First-principles data

- palladium zirconium nitride (Pd$_{8}$Zr$_{33}$N$_{30}$) (I4/mmm): DFT-r2SCAN energy relative to the most stable decomposition products 72 meV/atom, E$_{coh}$ 6.84 eV per atom, total DOS at the Fermi energy 0.36 per eV per atom
- CuTe2O4I (Pca21): r2SCAN+rVV10 (remark: with spin-orbit coupling) energy relative to the most stable decomposition products 31 meV/atom